PtTiNb2S8 (P3m1, no. 156), Zr substitutional on Nb (site 2 of 2), 1 in every 8 substituted by vdW-DF → density of states within about 0.4 eV of the Fermi energy 0.372 states/eV per atom
Hf2Au2In (P4_2/mnm, no. 136), Sn substitutional on In, 1 in every 8 substituted by HISS → density of states within about 0.4 eV of the Fermi energy 0.406 states/eV per atom